{"compound": "Al7BN8", "space_group": "Cm", "system": "Pb on Al's site, an ordered alloy, on the 4b site with 4 N neighbours at a mean 1.90 Å", "method": "r2SCAN with HSE06 band edges", "remark": "this method missed its lab check on levels", "E_ZPL (hole capture, initial charge 0) [eV]": 3.19, "Franck–Condon shift for hole capture at charge 0 [eV]": 0.83, "⟨ħω⟩ (h⁺ capture, initial q = 0) [meV]": 73, "S (Huang–Rhys, lower bound) for h⁺ capture at q = 0": 11.4, "classical barrier for nonradiative hole capture in charge state 0 [eV]": 1.68, "PL FWHM (300 K, hole capture, initial charge 0) [eV]": 0.61}
{"compound": "one adsorbed Fe atom on an W(110) substrate", "method": "r2SCAN+rVV10", "shortest interatomic distance to W at the top of the lowest hopping barrier [Å]": 2.43, "elevation above the unadsorbed surface's outermost atom at the activated state of the easiest hop [Å]": 1.96, "QTAIM (Bader) charge at the saddle point of the lowest-barrier hop [e]": 0.06, "abs(ms) of the adatom from Hirshfeld partitioning, saddle point of the lowest-barrier hop [Bohr magnetons]": 3.06}
{"compound": "O vacancy with 2 La in place of 2 Hf beside it near the interface of amorphous HfO2 on monolayer MoS2", "system": "1.1 Å into the amorphous HfO2 from interface 1", "method": "HSE06+D3(BJ)", "remark": "one site in one model; the defect moves or rebonds away from this site", "net spin magnetic moment in charge state +1 [Bohr magnetons]": 1, "largest Hirshfeld atomic magnetic moment, on O, in charge state +1 [Bohr magnetons]": 0.45}
{"compound": "gaseous LaMe2(OH)", "system": "name: hydroxodimethyllanthanum", "method": "G0W0@ωB97X-D3(BJ)//ωB97X-D3(BJ)", "remark": "not checked against measurements", "negative of the energy of occupied level 7 relative to vacuum, counted from the highest, degenerate levels grouped [eV]": 24.8, "negative of the energy of occupied level 8 relative to vacuum, counted from the highest, degenerate levels grouped [eV]": 25.2, "negative of the energy of occupied level 9 relative to vacuum, counted from the highest, degenerate levels grouped [eV]": 29.4}
{"compound": "reaction of H3PO4 with Ga(OH)2(H2O)–PH2 (model compound for GaP) that cleaves the Ga–P linkage in aqueous solution", "system": "no further explicit waters, etchant at 1 mol/L, a path on which the metal first binds the new group", "method": "ωB97M-V/SMD//B3LYP-D4", "remark": "this method missed its lab check; no saddle was found, so a constrained structure stands in for it; includes the metal's uptake of water; the metal may hold too few waters", "E_elec(TS3, Ga–P cleavage) − ΣE_elec(isolated reactants) [kJ mol⁻¹]": -70.4}
{"compound": "a shorted capacitor of polar (Pca21) Hf0.5Zr0.5O2 (001) between O-ended IrO2(100) electrodes", "system": "8 cation planes thick, ordered alloy, rutile IrO2 strained to fit the film, abrupt single-domain model, polarization counted from cubic fluorite, with 1/2 O added and 1/2 H added for each outermost cation at its top interface", "method": "RPBE on r2SCAN+rVV10 geometries", "remark": "not checked against measurements", "ΔE (Pup state minus P_down state) [J m-2]": -0.74}
{"compound": "bare Ta(110)", "system": "ordered monolayer of the alkyne C20H38 (R-C≡CH → RCC* + ½ H2, R = octadecyl), 4.35 molecules per nm², 1 per cell", "method": "rev-vdW-DF2", "number of gauche torsions along the tails, Ng [per cell]": 0, "average number of bonds to the surface [per molecule]": 6, "average C(molecule)–Ta(surface) bond distance [Å]": 2.24}
{"compound": "Ga3AlP4", "space_group": "P-43m", "system": "Bi on Ga's site, an ordered alloy", "method": "r2SCAN with HSE06 band edges", "remark": "a further charge may be stable", "most positive stable charge state [e]": 2, "lower limit of the stable charge states [e]": 0.00}
{"compound": "initially bare Ag(111), after adsorbing 3.5 O per nm²", "system": "reaction 1/2 O2(g) → O(surface), 0.86 nm² cell", "method": "rev-vdW-DF2//r2SCAN+rVV10", "remark": "r2SCAN+rVV10 missed its lab check", "ΔEr averaged over coverage from 0 to this value [eV]": -0.49, "average ΔE of reaction over the coverage range from 1.2 per nm² to the present coverage [eV]": -0.48}
{"compound": "protonolysis reaction AlH2(C2H5)(g) + H2(g) → AlH3(g) + C2H6(g)", "method": "PBE0-D3(BJ)//ωB97X-D3(BJ)", "remark": "the same calculation in ωB97M-V missed its lab check on activation energies", "activation enthalpy at 298 K relative to the separated reactants on the singlet surface [kJ mol⁻¹]": 83.1}
{"compound": "Ta2C", "space_group": "P-3m1", "system": "Bi on Ta's site, rich limits set by the pure elements or spontaneous vacancies, ignoring other compounds", "method": "r²SCAN", "remark": "not checked against measurements", "heat of solution of bulk bismuth at the Ta-rich limit [eV]": 5.55, "heat of solution of bulk bismuth at the C-rich limit [eV]": 4.46}
{"compound": "initially bare rutile SnO2(110), after replacing 7.0 O per nm² by 2 Br each", "system": "1.29 nm² cell", "method": "r2SCAN+rVV10", "remark": "a rebuilt layer, which a real surface needn't reach; from a provisional projection; sensitive to the slab's thickness", "initial mean ICOHP of the Sn–O back bonds that survive modification, for surface Sn that ends up lifted and bonded to 3 added Br [eV]": -4.45, "avg. intact Sn-O back-bond ICOHP (after modification, lifted surface Sn bonded to 3 added Br) [eV]": -5.05}
{"compound": "vanadium aluminum carbide", "space_group": "P63/mmc, hexagonal", "system": "cleavage on the (0001) plane, MAX-phase structure, cut between atomic planes 2.15 Å apart, with V outermost on one side and Al on the other", "method": "r²SCAN", "remark": "r2SCAN probably overstates the clean faces' magnetism", "maximum local magnetic moment at a rigid opening of 1.4 Å [Bohr magnetons]": 0.49, "maximum local magnetic moment at a rigid opening of 1.9 Å [Bohr magnetons]": 0.51, "maximum local magnetic moment at a rigid opening of 2.6 Å [Bohr magnetons]": 0.49, "maximum local magnetic moment at a rigid opening of 3.6 Å [Bohr magnetons]": 0.47, "largest magnetic moment on any atom after complete rigid separation [Bohr magnetons]": 0.47}
{"compound": "the reaction HCHO* → CH2* + O* on Ru(0001) precovered with 1.9 (EtCp) per nm²", "system": "1.59 nm² cell", "method": "rev-vdW-DF2", "zero-point energy correction to the forward activation energy [eV]": -0.03}
{"compound": "rhombohedral bismuth(III) selenide", "space_group": "R-3m, rhombohedral", "system": "hafnium substituting for bismuth (Hf_Bi)", "method": "r2SCAN+rVV10 with HSE06 band edges + a hydrogenic model with r2SCAN's band mass", "remark": "spin-orbit coupling matters here, and is left out; less sure for a partly filled d or f shell; this method missed its lab check", "donor level (+1/0) above Ev [eV]": 0.81, "donor level (+1/0) below Ec [eV]": 0.00}
{"compound": "the aqueous cleavage of the Al-N bond of Al(OH)F(H2O)-NHAl(OH)2(H2O) (a cluster model of AlN) by F⁻", "system": "3 further explicit waters, etchant at 1 mol/L, a path on which the metal first binds the new group", "method": "PBE0-D3(BJ)/SMD//B3LYP-D4", "remark": "this method missed its lab check; the metal has fewer neighbors than in many solids, so may react far more easily than its film; the metal may hold too few waters; ωB97M-V's barriers on metals are below measured ones; forms with a further bridge, which can be much lower, were left out", "Δ‡G at 25 °C (greatest increase from the reactants or any preceding local minimum) [kJ mol⁻¹]": 41.3, "per-bond log10 TST rate (rate in s⁻¹) for 1 M etchant at T = 25 °C": 5.6}